Calculated properties

Compound; Symmetry; Method; Remark; Highest zone-center phonon [cm-1]
CdAl2O4; Imma; PET-OMat-S (machine-learned potential); without LO-TO splitting; 693
Na3Zn; Fm-3m; PET-OMAD-S (machine-learned potential); without LO-TO splitting; 150